Computed values

## SnO2 in non-crystalline form, reaction Sn-O + NH3 → Sn-NH2 + H-O of one molecule with one Sn-O bond, attack at the Sn of one SnO6 unit, on a typical 2.12 Å bond whose leaving O is shared by 4 Sn at 95°, 100° and 117° to it
PBE0-D3(BJ) on r2SCAN+rVV10 geometries results
remark: a learned potential made the glass
calculated zone-center band gap of the bare supercell before adding the molecule: 2.87 eV
calculated Eg(Γ) of the cell in the reactant complex: 2.88 eV
calculated HOMO–LUMO gap of the transition-state cell at Γ: 2.96 eV
calculated Eg (supercell, Γ, product state): 2.85 eV

## amorphous WO3, reaction W-O + H2 → W-H + H-O of one molecule with one W-O bond, at one 1.7 Å bond picked for a low product, with the attacked W bonded to 4 O, and the leaving O to 1 W
r2SCAN+rVV10 results
remark: a learned potential made the glass; its cells are open ones, with large voids; reducing the cations instead may be far more favourable; the attacked bond doesn't fully break
calculated HOMO–LUMO gap of the transition-state cell at Γ: 2.62 eV
calculated Eg (supercell, Γ, product state): 2.73 eV

## amorphous SiOₓ with x = 1.75 (modelled as Si40O70), reaction Si-Si + HCl → Si-Cl + H-Si of one molecule with one Si-Si bond, at one 2.35 Å bond picked for a low transition state, with the attacked Si bonded to 3 O and 1 Si, and the leaving Si to 3 O and 1 Si at angles of 105°, 112° and 116° to the bond
r2SCAN+rVV10 results
remark: the glass is a bond-switching model
calculated zone-center band gap of the bare supercell before adding the molecule: 5.02 eV
calculated Eg(Γ) of the cell in the reactant complex: 5.02 eV
calculated HOMO–LUMO gap of the transition-state cell at Γ: 4.94 eV
calculated Eg (supercell, Γ, product state): 4.98 eV

## silicon-rich amorphous SiN:H containing 13 at.% hydrogen (modeled as Si52N56H16), reaction Si-H + H2 → Si-H + H2 of one molecule with one Si-H bond, at one Si–H bond of length 1.48 Å chosen for an energetically low product, with nearest neighbours 2 H and 2 N for the attacked atom and 1 Si for the leaving atom
PBE0-D3(BJ) on r2SCAN+rVV10 geometries results
remark: the glass is a bond-switching model
calculated zone-center band gap of the bare supercell before adding the molecule: 3.99 eV
calculated Eg(Γ) of the cell in the reactant complex: 3.97 eV
calculated HOMO–LUMO gap of the transition-state cell at Γ: 3.93 eV
calculated Eg (supercell, Γ, product state): 3.99 eV

## organosilica glass (SiCOH) with equimolar CH3 and Si (model composition Si22C22O33H66), reaction Si-O + CH3OH → Si-OCH3 + H-O of one molecule with one Si-O bond, for one representative 1.63 Å Si–O bond, attacked Si coordinated by 3 O and 1 C, leaving O by 2 Si, Si–O–Si angle 148°
PBE0-D3(BJ) on r2SCAN+rVV10 geometries results
remark: the glass is a bond-switching model
calculated zone-center band gap of the bare supercell before adding the molecule: 7.66 eV
calculated Eg(Γ) of the cell in the reactant complex: 7.35 eV
calculated HOMO–LUMO gap of the transition-state cell at Γ: 7.39 eV
calculated Eg (supercell, Γ, product state): 7.72 eV

## As2Se3 in non-crystalline form, reaction As-As + HCl → As-Cl + H-As of one molecule with one As-As bond, one 2.52 Å bond taken as representative, with the attacked As bonded to 2 Se and 1 As and the leaving As bonded to 2 Se and 1 As at angles of 93° and 106° to the bond
PBE0-D3(BJ) on r2SCAN+rVV10 geometries results
remark: a learned potential made the glass; the highest of 4 saddles
calculated HOMO–LUMO gap of the transition-state cell at Γ: 1.81 eV

## Zr2Al2O7 in non-crystalline form, reaction Zr-O + HCl → Zr-Cl + H-O of one molecule with one Zr-O bond, for one 2.17 Å Zr–O linkage taken as typical, its attacked Zr having 8 bonds to O and its outgoing O having 1 to Al and 2 to Zr, at 97° and 112° to the linkage
PBE0-D3(BJ) on r2SCAN+rVV10 geometries results
remark: a learned potential made the glass; the molecule splits at another bond first; the attacked bond doesn't fully break
calculated Eg (supercell, Γ, product state): 5.87 eV

## amorphous hydrogenated silicon with 10 at.% hydrogen content (simulated as H12Si108), reaction Si-H + HBr → Si-Br + H2 of one molecule with one Si-H bond, attack on Si at one representative 1.5 Å bond, its nearest-neighbour distances being 1.50 Å to H and 2.38, 2.39 and 2.41 Å to Si, with the outgoing H attached to 1 Si
PBE0-D3(BJ) on r2SCAN+rVV10 geometries results
remark: a learned potential made the glass
calculated zone-center band gap of the bare supercell before adding the molecule: 2.23 eV
calculated Eg(Γ) of the cell in the reactant complex: 2.24 eV
calculated HOMO–LUMO gap of the transition-state cell at Γ: 2.27 eV
calculated Eg (supercell, Γ, product state): 2.21 eV

## amorphous Y2Si2O7, reaction Si-O + NH3 → Si-NH2 + H-O of one molecule with one Si-O bond, at one 1.64 Å bond picked as typical, with the attacked Si bonded to 4 O, and the leaving O to 2 Si and 1 Y at angles of 101° and 121° to the bond
PBE0-D3(BJ) on r2SCAN+rVV10 geometries results
remark: a learned potential made the glass; the highest of 2 saddles
calculated HOMO–LUMO gap of the transition-state cell at Γ: 6.63 eV

## GeO2 in non-crystalline form, reaction Ge-O + HCl → Ge-Cl + H-O of one molecule with one Ge-O bond, for one 1.74 Å Ge–O bond selected for low product energy, attacked Ge coordinated by 4 O, leaving O by 2 Ge, Ge–O–Ge angle 136°
PBE0-D3(BJ) on r2SCAN+rVV10 geometries results
remark: a learned potential made the glass; the attacked bond doesn't fully break
calculated HOMO–LUMO gap of the transition-state cell at Γ: 5.14 eV
calculated Eg (supercell, Γ, product state): 5.54 eV

## SiOCN glass (H atomic fraction 11%, model stoichiometry Si40O40N18C10H14), reaction Si-C + HCl → Si-Cl + H-C of one molecule with one Si-C bond, reacting bond Si–C, d = 2.03 Å, one site picked for a low TS, attacked Si: 1 O, 1 N, 2 C neighbours, leaving C: 4 Si neighbours at 99°, 115°, 116° to the bond
PBE0-D3(BJ) on r2SCAN+rVV10 geometries results
remark: the glass is a bond-switching model; the highest of 2 saddles
calculated HOMO–LUMO gap of the transition-state cell at Γ: 5.59 eV

## Y2O3 in non-crystalline form, reaction Y-O + HBr → Y-Br + H-O of one molecule with one Y-O bond, attack at the Y of one YO7 unit, on a typical 2.45 Å bond whose leaving O is shared by 4 Y at 88°, 91° and 141° to it
PBE0-D3(BJ) on r2SCAN+rVV10 geometries results
remark: a learned potential made the glass
calculated zone-center band gap of the bare supercell before adding the molecule: 5.98 eV

## amorphous La2Hf2O7, reaction La-O + NH3 → La-NH2 + H-O of one molecule with one La-O bond, at one 2.55 Å bond picked as typical, with the attacked La bonded to 8 O, and the leaving O to 1 Hf and 3 La at angles of 101°, 111° and 115° to the bond
PBE0-D3(BJ) on r2SCAN+rVV10 geometries results
remark: a learned potential made the glass
calculated zone-center band gap of the bare supercell before adding the molecule: 5.87 eV
calculated Eg(Γ) of the cell in the reactant complex: 5.86 eV

## amorphous Si2N2O, reaction Si-N + H2S → Si-SH + H-N of one molecule with one Si-N bond, at one 1.75 Å bond picked as typical, with the attacked Si bonded to 1 O and 3 N, and the leaving N to 3 Si at angles of 87° and 134° to the bond
r2SCAN+rVV10 results
remark: a learned potential made the glass; the attacked bond doesn't fully break
calculated HOMO–LUMO gap of the transition-state cell at Γ: 3.91 eV
calculated Eg (supercell, Γ, product state): 3.70 eV

## organosilicate glass (SiCOH) with CH2 as a quarter of its bridges (modelled as Si32C16O48H32), reaction Si-C + HBr → Si-Br + H-C of one molecule with one Si-C bond, at one 1.85 Å bond picked as typical, with the attacked Si bonded to 2 O and 2 C, and the leaving C to 2 H and 2 Si at angles of 109°, 109° and 110° to the bond
PBE0-D3(BJ) on r2SCAN+rVV10 geometries results
remark: the glass is a bond-switching model
calculated zone-center band gap of the bare supercell before adding the molecule: 7.13 eV
calculated Eg(Γ) of the cell in the reactant complex: 7.19 eV
calculated HOMO–LUMO gap of the transition-state cell at Γ: 6.09 eV
calculated Eg (supercell, Γ, product state): 7.06 eV

## amorphous hydrogenated silicon carbonitride (a-SiCN:H) containing 21 at.% hydrogen (Si46N32C26H28 model), reaction Si-N + H2 → Si-H + H-N of one molecule with one Si-N bond, one representative 1.74 Å bond, attacked Si coordinated by 2 N and 2 C, leaving N by 3 Si at 90° and 129° to that bond
PBE0-D3(BJ) on r2SCAN+rVV10 geometries results
remark: the glass is a bond-switching model; this glass's gap and easiest reactions may be those of defects; the attacked bond doesn't fully break
calculated Eg (supercell, Γ, product state): 3.23 eV

## SiBCN glass (H atomic fraction 8%, model stoichiometry Si28B24N54C8H10), reaction B-N + CH3OH → B-OCH3 + H-N of one molecule with one B-N bond, representative site, bond length 1.44 Å, first shell of attacked B: 2 N + 1 C, first shell of leaving N: 2 B + 1 Si at 117° and 121° to the bond
PBE0-D3(BJ) on r2SCAN+rVV10 geometries results
remark: the glass is a bond-switching model; this glass's gap and easiest reactions may be those of defects; the attacked bond doesn't fully break
calculated HOMO–LUMO gap of the transition-state cell at Γ: 4.47 eV
calculated Eg (supercell, Γ, product state): 4.10 eV

## SrTiO3 in non-crystalline form, reaction Ti-O + NH3 → Ti-NH2 + H-O of one molecule with one Ti-O bond, for cleavage of an individual 1.77 Å Ti–O bond chosen for a low-lying transition state, target Ti bearing 5 O, departing O shared by 1 Ti and 3 Sr at 91°, 100° and 147° to that bond
r2SCAN+rVV10 results
remark: a learned potential made the glass
calculated zone-center band gap of the bare supercell before adding the molecule: 3.64 eV
calculated Eg(Γ) of the cell in the reactant complex: 3.48 eV

## LaAlO3 in non-crystalline form, reaction La-O + H2 → La-H + H-O of one molecule with one La-O bond, for one 2.79 Å bond chosen for a low-energy transition state, attacked La bonded to 6 O, leaving O bonded to 4 La at 87°, 127° and 130° to that bond
PBE0-D3(BJ) on r2SCAN+rVV10 geometries results
remark: a learned potential made the glass
calculated zone-center band gap of the bare supercell before adding the molecule: 6.04 eV
calculated Eg(Γ) of the cell in the reactant complex: 6.10 eV

## amorphous hydrogenated silicon carbide (a-SiC:H) containing 42 at.% hydrogen (Si40C44H60 model), reaction Si-H + CH3OH → Si-OCH3 + H2 of one molecule with one Si-H bond, for one typical Si–H bond of length 1.49 Å, with Si bound to 1 H and 3 C and the departing H bound to 1 Si
PBE0-D3(BJ) on r2SCAN+rVV10 geometries results
remark: the glass is a bond-switching model
calculated zone-center band gap of the bare supercell before adding the molecule: 4.47 eV
calculated Eg(Γ) of the cell in the reactant complex: 4.45 eV
calculated HOMO–LUMO gap of the transition-state cell at Γ: 4.44 eV
calculated Eg (supercell, Γ, product state): 4.45 eV

## hydrogenated amorphous carbon (a-C:H) with 36% H (modelled as C96H54), reaction C=C + HCl → C(Cl)-CH of one molecule with one C=C bond, at one 1.36 Å bond picked as typical, with the attacked C bonded to 3 C, and the double bond's other C to 3 C at angles of 117° and 117° to the bond
PBE0-D3(BJ) on r2SCAN+rVV10 geometries results
remark: the glass is a bond-switching model
calculated zone-center band gap of the bare supercell before adding the molecule: 3.52 eV
calculated Eg (supercell, Γ, product state): 3.59 eV

## HfSiO4 in non-crystalline form, reaction Hf-O + CH3OH → Hf-OCH3 + H-O of one molecule with one Hf-O bond, one representative bond, d(Hf–O) = 2.02 Å, forming ∠Hf–O–Hf = 113° and 147°, attacked Hf bound to 6 O, leaving O to 3 Hf
PBE0-D3(BJ) on r2SCAN+rVV10 geometries results
remark: a learned potential made the glass
calculated zone-center band gap of the bare supercell before adding the molecule: 6.71 eV
calculated Eg(Γ) of the cell in the reactant complex: 6.71 eV

## GeSe2 in non-crystalline form, reaction Se-Se + HBr → Se-Br + H-Se of one molecule with one Se-Se bond, one bond chosen as typical (2.34 Å), attacked Se coordinated by 1 Se and 1 Ge, leaving Se by 1 Se and 1 Ge, angle to the bond 102°
PBE0-D3(BJ) on r2SCAN+rVV10 geometries results
remark: a learned potential made the glass; the highest of 2 saddles; the attacked bond doesn't fully break
calculated HOMO–LUMO gap of the transition-state cell at Γ: 2.02 eV

## P-doped silica glass (PSG, atomic P/Si = 1/8, Si32P4O74 supercell), reaction Si-O + CH3OH → Si-OCH3 + H-O of one molecule with one Si-O bond, single typical site: bond length 1.62 Å, Si under attack with 4 O neighbors, departing O with 2 Si neighbors and a bond angle of 131°
PBE0-D3(BJ) on r2SCAN+rVV10 geometries results
remark: the glass is a bond-switching model
calculated zone-center band gap of the bare supercell before adding the molecule: 7.79 eV
calculated Eg(Γ) of the cell in the reactant complex: 7.01 eV
calculated HOMO–LUMO gap of the transition-state cell at Γ: 7.34 eV
calculated Eg (supercell, Γ, product state): 7.70 eV

## amorphous Si4O5N2, reaction Si-O + H2 → Si-H + H-O of one molecule with one Si-O bond, at one 1.62 Å bond picked as typical, with the attacked Si bonded to 3 O and 1 N, and the leaving O to 2 Si at an angle of 124° to the bond
PBE0-D3(BJ) on r2SCAN+rVV10 geometries results
remark: a learned potential made the glass
calculated zone-center band gap of the bare supercell before adding the molecule: 6.73 eV
calculated Eg(Γ) of the cell in the reactant complex: 6.76 eV

## normal-density SiO2 continuous random network generated by bond switching, reaction Si-O + H2 → Si-H + H-O of one molecule with one Si-O bond, for one 1.64 Å Si–O bond selected for low product energy, attacked Si coordinated by 4 O, leaving O by 2 Si, Si–O–Si angle 143°
r2SCAN+rVV10 results
remark: the glass is a bond-switching model
calculated zone-center band gap of the bare supercell before adding the molecule: 6.28 eV
calculated Eg(Γ) of the cell in the reactant complex: 6.32 eV
calculated HOMO–LUMO gap of the transition-state cell at Γ: 5.85 eV
calculated Eg (supercell, Γ, product state): 6.30 eV

## amorphous Ta3N5, reaction Ta-N + HBr → Ta-Br + H-N of one molecule with one Ta-N bond, at one 2.04 Å bond picked as typical, with the attacked Ta bonded to 5 N, and the leaving N to 4 Ta at angles of 97°, 98° and 140° to the bond
PBE0-D3(BJ) on r2SCAN+rVV10 geometries results
remark: a learned potential made the glass
calculated zone-center band gap of the bare supercell before adding the molecule: 2.97 eV

## ZnSnO3 in non-crystalline form, reaction Sn-O + NH3 → Sn-NH2 + H-O of one molecule with one Sn-O bond, one site chosen for a low-lying TS, bond length 1.96 Å, attacked Sn neighbors: 5 O, leaving O neighbors: 1 Sn + 2 Zn, angles to the bond: 110°, 112°
PBE0-D3(BJ) on r2SCAN+rVV10 geometries results
remark: a learned potential made the glass; the attacked bond doesn't fully break; a higher saddle may lie on the way
calculated HOMO–LUMO gap of the transition-state cell at Γ: 3.09 eV

## Na2Si2O5 in non-crystalline form, reaction Na-O + HF → Na-F + H-O of one molecule with one Na-O bond, one 2.2 Å site chosen for low transition-state and product energies, attacked Na having 3 O nearest neighbours, leaving O having 1 Si and 2 Na, at angles of 87° and 145° to the bond
PBE0-D3(BJ) on r2SCAN+rVV10 geometries results
remark: a learned potential made the glass
calculated zone-center band gap of the bare supercell before adding the molecule: 5.85 eV

## TiO2 in non-crystalline form, reaction Ti-O + H2S → Ti-SH + H-O of one molecule with one Ti-O bond, one representative bond, d(Ti–O) = 2.17 Å, forming ∠Ti–O–Ti = 102° and 112°, attacked Ti bound to 6 O, leaving O to 3 Ti
PBE0-D3(BJ) on r2SCAN+rVV10 geometries results
remark: a learned potential made the glass
calculated zone-center band gap of the bare supercell before adding the molecule: 4.96 eV
calculated Eg(Γ) of the cell in the reactant complex: 4.53 eV